## Be1 F6 K1 Tl1 [#11]
r2SCAN shifted to the HSE06 gap results
direct absorption edge (α = 1 μm⁻¹): 5.63 eV
calculated offset of the absorption onset above the band gap: 0.27 eV
direct absorption edge (α = 10 μm⁻¹): 5.85 eV
linear absorption coefficient (direct transitions, 589 nm): 0.00 per μm
ideal solar conversion efficiency of a 0.5 micron thick PV cell without phonon-assisted absorption: 0.0 %

## KBiGeO4 [P21/m]
r2SCAN shifted to the HSE06 gap results
direct absorption edge (α = 1 μm⁻¹): 4.25 eV
calculated offset of the absorption onset above the band gap: 0.02 eV
direct absorption edge (α = 10 μm⁻¹): 5.06 eV
linear absorption coefficient (direct transitions, 589 nm): 0.00 per μm
ideal solar conversion efficiency of a 0.5 micron thick PV cell without phonon-assisted absorption: 0.0 %

## As2 C4 F18 N2 Zn1 [#14]
r2SCAN+rVV10 shifted to the HSE06 gap results
direct absorption edge (α = 1 μm⁻¹): 8.35 eV
calculated offset of the absorption onset above the band gap: 0.17 eV
direct absorption edge (α = 10 μm⁻¹): 8.52 eV
linear absorption coefficient (direct transitions, 589 nm): 0.00 per μm
ideal solar conversion efficiency of a 0.5 micron thick PV cell without phonon-assisted absorption: 0.0 %

## Cl5 Pr1 Rb2 [#62]
r2SCAN+rVV10 shifted to the HSE06 gap results
remark: 4f levels left out
direct absorption edge (α = 1 μm⁻¹): 6.25 eV
calculated offset of the absorption onset above the band gap: 0.09 eV
direct absorption edge (α = 10 μm⁻¹): 6.35 eV
linear absorption coefficient (direct transitions, 589 nm): 0.00 per μm
ideal solar conversion efficiency of a 0.5 micron thick PV cell without phonon-assisted absorption: 0.0 %